Simulation summary

crystal, space group, system, functional, remark, result
cubic Ta, No. 229, "point defect Nᵢ, at 1 bar N₂, assuming no compound formation", r2SCAN, "this method missed its lab check on heats of solution; beyond the dilute limit, so only a formal value", base-10 logarithm of the solid solubility of nitrogen at 100 °C in atoms per matrix atom 35.6; base-10 logarithm of the solid solubility of nitrogen at 400 °C in atoms per matrix atom 17.9; base-10 logarithm of the solid solubility of nitrogen at 800 °C in atoms per matrix atom 9.8
O vacancy near the interface of SiO2 on Si3N4 (model 2), -, "with the Fermi level at the a-Si₃N₄ VBM and O₂ molecules as reference state, 2.2 Å into a-SiO₂ from interface 1, 2 silicon neighbors", HSE06, one site in one model; not checked against measurements, ΔH_f (q = +2) 5.60 eV; ΔH_f (q = +1) 6.01 eV; ΔH_f (q = 0) 5.93 eV; ΔH_f (q = -1) 10.06 eV
trivalent carbon defect bonded to three silicon atoms near the interface of SiO₂ on the polar faces of 4H-SiC, -, "0.8 Å into the 4H-SiC from interface 2, the C face, (000-1), of 4H-SiC against SiO2, total charge 0, reaction: C-H + NH3 → C-NH2 + H2", HSE06, one path at one site in one model; an end point may not be fully relaxed; not checked against measurements, activation barrier in the forward direction 4.89 eV; reverse reaction barrier 3.20 eV; reaction energy ΔE_r (E_FS − E_IS) 1.69 eV
F-43m 3C-SiC with S impurities filling 3.12% of the C sites (N_S = 1.5×10²¹ cm⁻³), -, "periodic dopants in the neutral charge state, lattice vectors of the r2SCAN-relaxed undoped host, spin-orbit effects omitted", LAK on r2SCAN geometries, not checked against measurements, "Bloch spectral weight of the unfolded band at the Fermi level E_F 62 %; projection of the band onto S atoms at the Fermi surface 4.3 %; Fermi-surface band character from the original atom on the dopant site, before substitution 0.9 %"
LaCl3(10-10), -, "reaction La* + Cl* + Htfac(g) → La(tfac)* + HCl(g) (tfac = trifluoroacetylacetonate) at a top La atom (originally bonded to 8 Cl), 1.96 nm² cell", r2SCAN+rVV10, not checked against measurements, reaction energy of the ligand's uptake -0.17 eV
hydroxylated (0001) surface of α-Al₂O₃ with a bridging OH density of 15.3 nm⁻², -, "O atom (in a molecule with no bond to the surface; bonded to C and Hf; accepting an H bond from O) of intact adsorbed Hf(MeCp)2Me(OMe), coverage = 0.73/nm2", r2SCAN on r2SCAN+rVV10 geometries, -, "ground-state Bader charge of O -1.20 e; Bader atomic charge q(O) in the core-hole final state, hole charge counted -0.70 e; adsorbate Bader electron gain in the core-hole state (overstates charge transfer) 0.07"
CH₂CHCHCH₂* → CH₂CHCCH₂* + H* on Rh(211) precovered with 5.6 O/nm², -, lateral cell area: 1.07 nm², harmonic transition-state theory on rev-vdW-DF2, "this method missed its lab check on clean surfaces' barriers; the layer rearranges into a higher form than its reference, and a lower one may exist; the search may have missed a lower arrangement of the layer", "base-10 logarithm of the forward reaction rate constant in s⁻¹ at 200 °C 2.6; base-10 logarithm of the forward reaction rate constant in s⁻¹ at 300 °C 4.3; base-10 logarithm of the forward reaction rate constant in s⁻¹ at 400 °C 5.6; lg(k_rev/s⁻¹) at 300 °C, site-normalised, unit coverages 8.0"
amorphous In-Ga-Zn oxide (In:Ga:Zn = 1:1:4), -, "O atom (bonded to 1 In, 1 Ga and 1 Zn; 3.47 Å from the defect) at an O vacancy holding one H (charge -1; as H on metal; the missing O was bonded to 1 Ga and 2 Zn; nearest metals Zn at 1.4 Å, Ga at 1.8 Å, Zn at 2.0 Å, Zn at 3.4 Å and In at 3.6 Å)", r2SCAN, "such values missed their lab check; a learned potential made the glass; it may ionize in a larger cell; metals trap two of the electrons, and in HSE06 such forms are almost never as stable as charge +1", ¹⁷O C_Q -3.29 MHz; EFG asymmetry parameter η 0.69
a Ge dangling bond (backed by two Ge and one Si) near the interface of SiO2 on relaxed Si0.25Ge0.75(001), -, "0.5 Å into the Si0.25Ge0.75 from interface 2, total charge 0, reaction: Ge• + HCl → Ge-Cl + H", r2SCAN+rVV10, one path at one site in one model; not checked against measurements, reaction energy ΔE_r (E_FS − E_IS) 1.14 eV
β-Si3N4(10-10) with 4.5 NH2 and 4.5 NH per nm², -, "band of the symmetric N-H stretch of NH2 bonded to Si (one mode per cell) at the reacting site after the step N-H* + Hf(NMe2)4 → N-Hf(NMe2)3* + HNMe2, 1.3 nm² cell", rev-vdW-DF2, not checked against measurements; the product may have lower forms, IR band intensity per simulation cell (electric field along the surface normal) 3.8 km/mol
the second transition state in the aqueous cleavage of the Si-C bond of Si(OH)3-CH3 (a cluster model of a low-k organosilicate) by HF2⁻, -, "no further explicit waters, etchant at 1 mol/L, associative path; at this point: Si-C breaks and H transfer", ωB97M-V/SMD//B3LYP-D4, -, Wiberg bond index (WBI) for the Si-C bond to the departing group 0.35; central Si atomic charge (IAO) 1.89 e; leaving C atom charge (IAO) -0.96 e
a-Ga₂O₃, -, "O atom (bonded to 3 Ga at 1.83 to 1.90 Å), melt-quench model no. 6, without defects", r2SCAN, such values missed their lab check; a learned potential made the glass, ¹⁷O C_Q 4.95 MHz; EFG asymmetry parameter η 0.17
acetylacetonate release SiCl₃OC(CH₃)(CHC(CH₃)(O))* → acac* + SiCl₃* on mixed Co/Si-terminated CoSi₂(110), -, acac: acetylacetonate, rev-vdW-DF2, "not checked against measurements; a lower, chelated state may have been missed", "surface reaction energy ΔE, each adsorbate in its own cell -0.58 eV"
bilayer of HfSSe (S-Hf-Se from the bottom) on HfSSe (Se-Hf-S from the bottom) in AcB AcB stacking, -, "bottom-up stacking notation, uppercase anions", LDA, not checked against measurements, energy of this stacking minus that of AcB CbA stacking -34.68 meV per unit cell; perpendicular distance between facing atomic planes of neighbouring layers 2.813 Å; wavenumber of the rigid-layer shear mode 16.0 cm⁻¹; interlayer breathing frequency ω_LB in the rigid-layer model 32.5 cm⁻¹
C, Fd-3m, "Li on C's site, charge +1, spin 1, about C3v symmetry, nucleus: Li with 10 C at 1.73 to 2.43 Å, part of the defect, 1.73 Å from the atom with the most spin", HSE06, may be spin-contaminated, A(⁷Li) principal value (smallest in magnitude) 63.3 MHz; ⁷Li principal hyperfine coupling constant of intermediate magnitude 83.0 MHz; ⁷Li principal hyperfine coupling constant of largest magnitude 83.0 MHz
O vacancy near the interface of orthorhombic HfO₂(100) on amorphous Al₂O₃, -, "4.2 Å into the amorphous Al2O3 from interface 1, at a site bonded to 3 Al, Fermi level at the VBM of orthorhombic HfO2, against O2 molecules", r2SCAN, one site in one model; not checked against measurements, ΔH_f (q = +1) 3.93 eV; ΔH_f (q = 0) 6.84 eV